First-principles data

Formula & Space group & Theory & Result \\
\hline
MoCrC & P21/c & DFT (r2SCAN) & resistivity–mean free path product along the worst axis 27.3 ×10⁻¹⁶ Ω m² \\
La$_{2}$MgRh$_{3}$Ga$_{4}$ & P$\bar{4}$m2 & DFT (r2SCAN) & resistivity–mean free path product along the worst axis 37.7 ×10⁻¹⁶ Ω m² \\
ZrCo$_{2}$Sn$_{2}$ & Pmmn & DFT (r2SCAN) & resistivity–mean free path product along the worst axis 299 ×10⁻¹⁶ Ω m² \\
CaIrSn$_{3}$ & I4mm & DFT (r2SCAN) & resistivity–mean free path product along the worst axis 28.7 ×10⁻¹⁶ Ω m² \\
MoIr$_{2}$Zn & P4/mmm & DFT (r2SCAN) & resistivity–mean free path product along the worst axis 9.64 ×10⁻¹⁶ Ω m² \\
HfCoBC & P4/nmm & DFT (r2SCAN) & resistivity–mean free path product along the worst axis 23.9 ×10⁻¹⁶ Ω m²; spin polarization P of the electric current -1 % \\
Sc$_{5}$Cu$_{4}$Ag & P4/mmm & DFT (r2SCAN) & resistivity–mean free path product along the worst axis 13.4 ×10⁻¹⁶ Ω m² \\
YPdCuSi$_{2}$ & I$\bar{4}$m2 & DFT (r2SCAN) & resistivity–mean free path product along the worst axis 15.6 ×10⁻¹⁶ Ω m² \\
La$_{3}$HfP$_{5}$ & P6$_{3}$/mcm & DFT (r2SCAN) & resistivity–mean free path product along the worst axis 57.9 ×10⁻¹⁶ Ω m² \\
Lu$_{5}$Ga$_{3}$O & I4/mcm & DFT (r2SCAN) & resistivity–mean free path product along the worst axis 153 ×10⁻¹⁶ Ω m² \\
Ti$_{6}$MoZn$_{5}$ & Cmmm & DFT (r2SCAN) & resistivity–mean free path product along the worst axis 29.6 ×10⁻¹⁶ Ω m² \\
BaPt$_{2}$In$_{3}$ & C2/m & DFT (r2SCAN) & resistivity–mean free path product along the worst axis 60.5 ×10⁻¹⁶ Ω m² \\